{"formula": "ScZr2NiIr2Al3", "sg": "Amm2", "xc": "r²SCAN", "shear modulus [GPa]": 56.0, "Young's modulus [GPa]": 150, "Poisson ratio": 0.34, "density [g/cm³]": 8.29, "hydrostatic bulk modulus [GPa]": 155, "universal anisotropy index": 2.4}
{"formula": "EuSO5H", "sg": "P2_1/c, no. 14", "xc": "r²SCAN", "shear modulus [GPa]": 33.2, "Young's modulus [GPa]": 87.5, "Poisson ratio": 0.32, "density [g/cm³]": 4.92, "hydrostatic bulk modulus [GPa]": 78.3, "universal anisotropy index": 2.5}
{"formula": "zinc chromate(VI)", "sg": "P2_1/c, no. 14", "xc": "r²SCAN", "shear modulus [GPa]": 24.0, "Young's modulus [GPa]": 61.7, "Poisson ratio": 0.28, "density [g/cm³]": 3.94, "hydrostatic bulk modulus [GPa]": 37.0, "universal anisotropy index": 2.3}
{"formula": "AlMg2Si", "sg": "P2_1/m, no. 11", "xc": "r²SCAN", "shear modulus [GPa]": 33.0, "Young's modulus [GPa]": 82.7, "Poisson ratio": 0.25, "density [g/cm³]": 2.27, "hydrostatic bulk modulus [GPa]": 51.9, "universal anisotropy index": 1.3}